unsupported (001) nanosheet comprising 6 cationic layers of orthorhombic Pca21-HfO₂, 1 by 2 cell, polar axis c, positive face takes up 1 OH⁻ and negative face an equal number of H⁺ per 52 Å² cell by PBEsol on r²SCAN+rVV10 geometries (remark: not checked against measurements) -> E(parent bulk) − E(monoclinic P21/c bulk) 60.0 meV per cation